First-principles data

formula & symmetry & case & theory & remark & result \\
\hline
C14 Be2Mo & - & r²SCAN geometry & HSE06 + Boltzmann transport with a constant relaxation time & the same calculation in r2SCAN missed its lab check on Hall coefficients for a constant mean free path; the mean Hall coefficient's sign depends on the scattering that is assumed & ordinary low-field Hall coefficient RH for B ∥ a at 295 K (negative for electrons) -4.97 ×10⁻¹⁰ m³/C; 295 K low-field ordinary Hall coefficient (B along c, electrons negative, holes positive) 2.13 ×10⁻¹⁰ m³/C; orientationally averaged weak-field ordinary Hall coefficient at 295 K -2.61 ×10⁻¹⁰ m³/C \\
Pb3Zr5 & No. 193 & r²SCAN geometry & r²SCAN with spin–orbit coupling + Boltzmann transport with a constant relaxation time & the same calculation in r2SCAN missed its lab check on Hall coefficients for a constant mean free path; a component's sign depends on the scattering that is assumed & ordinary low-field Hall coefficient RH for B ∥ a at 295 K (negative for electrons) 1.43 ×10⁻¹⁰ m³/C; 295 K low-field ordinary Hall coefficient (B along c, electrons negative, holes positive) 13.5 ×10⁻¹⁰ m³/C; orientationally averaged weak-field ordinary Hall coefficient at 295 K 5.47 ×10⁻¹⁰ m³/C \\
D022 tantalum trialuminide & - & r²SCAN geometry & r²SCAN + Boltzmann transport with a constant relaxation time & this method missed its lab check on Hall coefficients for a constant mean free path; the mean Hall coefficient's sign depends on the scattering that is assumed & ordinary low-field Hall coefficient RH for B ∥ a at 295 K (negative for electrons) -51.0 ×10⁻¹⁰ m³/C; 295 K low-field ordinary Hall coefficient (B along c, electrons negative, holes positive) 34.8 ×10⁻¹⁰ m³/C; orientationally averaged weak-field ordinary Hall coefficient at 295 K -22.4 ×10⁻¹⁰ m³/C \\
η-Sn4Au & No. 68 & geometry optimized at the r²SCAN level, axis convention c < a < b & PBEsol + Boltzmann transport with a constant relaxation time & the same calculation in r2SCAN missed its lab check on Hall coefficients for a constant mean free path & ordinary low-field Hall coefficient RH for B ∥ a at 295 K (negative for electrons) 1.69 ×10⁻¹⁰ m³/C; ordinary Hall coefficient R0 at 295 K in a weak field parallel to b (negative for electron-like carriers) 0.279 ×10⁻¹⁰ m³/C; 295 K low-field ordinary Hall coefficient (B along c, electrons negative, holes positive) -0.469 ×10⁻¹⁰ m³/C; orientationally averaged weak-field ordinary Hall coefficient at 295 K 0.498 ×10⁻¹⁰ m³/C \\